DFT results

crystal, space group, theory, V/N [Å^3/atom]
GeO, P4/nmm, optB86b-vdW, 14.2
As3 Ga5 In1 P3, Pm, MACE-MPA-0+D3(BJ) (machine-learned potential), 22.4